Computed values

Ca2SiZn3 (space group R-3m) | HSE | formation energy per atom: -0.24 eV per atom
Rh2CuAl (space group P4/mmm) | r²SCAN | formation energy per atom: -0.57 eV per atom
Ga2N3Sc (space group Imm2) | DFT-LDA (remark: doubtful: it includes the strain energy of another functional's geometry) | formation energy per atom: -1.05 eV per atom
HfO3Pb (space group R3m) | MACE-MPA-0 (machine-learned potential) | formation energy per atom: -2.74 eV per atom
CNSi2Zr4 (space group P-3m1) | GGA-PBEsol | formation energy per atom: -1.08 eV per atom
GeO8Si2Sn (space group C2/m) | r²SCAN | formation energy per atom: -2.30 eV per atom
CsGe2KPd (space group P-6m2) | TM | formation energy per atom: 0.04 eV per atom
Al2LaNi2Sc (space group P-3m1) | r²SCAN | formation energy per atom: -0.52 eV per atom
AsIn4NP2 (space group Amm2) | vdW-DF-cx (remark: doubtful: it includes the strain energy of another functional's geometry) | formation energy per atom: 0.00 eV per atom
AlInTi4 (space group P-6m2) | GGA-PBEsol | formation energy per atom: -0.23 eV per atom
CdLiSb (space group P63mc) | GGA-PBEsol | formation energy per atom: -0.34 eV per atom
alpha′-Ag3In (space group Pm-3m) | RPA@r2SCAN | formation energy per atom: -0.06 eV per atom
CoCuHf2 (space group Fm-3m) | GGA-PBEsol | formation energy per atom: -0.24 eV per atom
Al2Cu2Rh (space group Cm) | DFT-LDA (remark: doubtful: it includes the strain energy of another functional's geometry) | formation energy per atom: -0.46 eV per atom
Sr2IrGa (space group R3m) | SevenNet-l3i5 (machine-learned potential) | formation energy per atom: -0.55 eV per atom
CNPt2Zr4 (space group P-3m1) | r²SCAN | formation energy per atom: -1.12 eV per atom
S6VZr2 (space group P-31m) | rVV10 | formation energy per atom: -1.40 eV per atom
B2H2O3Sn (space group P31m) | r²SCAN (remark: doubtful: it includes the strain energy of another functional's geometry) | formation energy per atom: -1.48 eV per atom
AlAu4 (space group I4/m) | DFT-LDA | formation energy per atom: -0.25 eV per atom
Cu9Sn2Rh (space group Immm) | optB86b-vdW (remark: doubtful: it includes the strain energy of another functional's geometry) | formation energy per atom: 0.02 eV per atom
Hg3MgSe2Te2 (space group R3m) | optPBE-vdW | formation energy per atom: -0.34 eV per atom
LiFeI4 (space group I-4) | HSE | formation energy per atom: -0.84 eV per atom
Ba2MgO6Sb (space group Fm-3m) | r²SCAN | formation energy per atom: -2.46 eV per atom
SrPb5S6 (space group C2/m) | DFT-LDA (remark: doubtful: it includes the strain energy of another functional's geometry) | formation energy per atom: -0.88 eV per atom